A Si atom (bonded to 1 B at 2.08 Å and 3 Si at 2.38 to 2.46 Å; bonded to the added B; 1.6 Å into the Si from the Si/SiO2 interface at the channel's lower face) at a Si dangling bond (backed by two Si and one O) with B in place of the Si (charge 0; 1.0 Å into the Si from the Si/SiO2 interface at the channel's lower face) in a stack of Si(001)/SiO2/HfO2 structure with lanthanum incorporated in the gate dielectric was studied in r2SCAN ΔSCF on HSE06 geometries (remark: atoms' shifts narrowly missed their lab check; one small model of the interface; the frozen core made Si's shifts 12% too large in test molecules), where its Si 2p chemical shift relative to the same atom in the absence of the defect equals -0.05 eV. Within HSE06 ΔSCF, a Si atom (bonded to 1 O at 1.66 Å and 3 Si at 2.34 to 2.40 Å; 5.3 Å from the defect's centre; 0.7 Å into the Si from the interface) at interstitial H (charge +1; 0.1 Å into the amorphous SiO2 from the interface) in a stack of SiO2 on Si(110) (remark: atoms' shifts narrowly missed their lab check; one small model of the interface; the frozen core made Si's shifts 12% too large in test molecules) is found to have a BE(Si 2p) − mean BE(Si 2p inside defect-free Si) of 1.27 eV. A Si atom (bonded to 1 H at 1.64 Å, 3 Si at 2.33 to 2.34 Å and 1 Ge at 2.56 Å; bonded to the added H; 0.4 Å into the Si0.5Ge0.5 from the interface) at interstitial H (charge -1; 0.5 Å into the Si from the interface) in a stack of pseudomorphic Si0.5Ge0.5 on Si(001) was studied in HSE06 ΔSCF (remark: atoms' shifts narrowly missed their lab check; one small model of the interface; the frozen core made Si's shifts 12% too large in test molecules), where its Si 2p chemical shift relative to the same atom in the absence of the defect equals -0.44 eV. Within HSE06 ΔSCF, a Si atom (bonded to 3 C at 1.86 to 1.97 Å; 1.8 Å from the defect's centre; 7.1 Å into the 4H-SiC from the interface) at a C vacancy (charge 0; 6.9 Å into the 4H-SiC from the interface) in a stack of SiO2/4H-SiC(11-20) (remark: atoms' shifts narrowly missed their lab check; one small model of the interface; the frozen core made Si's shifts 12% too large in test molecules) is found to have a Si 2p chemical shift relative to the same atom in the absence of the defect of -0.36 eV. Within r2SCAN ΔSCF on HSE06 geometries, a Si atom (bonded to 3 Si at 2.35 to 2.54 Å; 2.1 Å from the defect's centre; 6.2 Å into the Si0.75Ge0.25 from the interface) at a Ge vacancy (charge 0; 7.7 Å into the Si0.75Ge0.25 from the interface) in a stack of SiO2 on Si0.75Ge0.25(001) biaxially strained to the Si lattice constant (remark: atoms' shifts narrowly missed their lab check; one small model of the interface; the alloy is an ordered stand-in; the frozen core made Si's shifts 12% too large in test molecules) is found to have a Si 2p chemical shift relative to the same atom in the absence of the defect of -0.08 eV.